Compound, Symmetry, Functional, Remark, Heat of formation [eV/atom]
Fr₂CuF₅, P4/mmm, DFT (r2SCAN), -, -2.38
Ga₂Al₂NP₃, Cm, DFT (r2SCAN), -, -0.63
AuHSe, P-1, PBEsol+D3, doubtful: it includes the strain energy of another functional's geometry, 0.13
Nb₂MoAl₁₂, Cm, PET-OMat-S (machine-learned potential), -, -0.20